Ti in place of one Co atom 1.9 Å below the Co/Si-terminated CoSi2(110) surface (Ti relaxes off the site) was studied in rev-vdW-DF2 (remark: this method missed its lab check on pure metals; metastable, as the impurity lies lower away from the site), where its substitution energy (Ti taken from solid Ti, Co returned to ferromagnetic solid Co) equals 1.28 eV. scandium replacing one molybdenum atom 1.2 Å beneath the silicon-terminated (10$\bar{1}$1) face of hexagonal MoSi$_2$ was studied in r2SCAN+rVV10 on rescaled rev-vdW-DF2 geometries (remark: the same calculation in rev-vdW-DF2 missed its lab check on pure metals), where its substitution energy (Sc taken from solid Sc, Mo returned to solid Mo) equals -0.34 eV and its segregation energy (from the like site 4.6 Å deep, negative if this site is favored) equals -1.00 eV.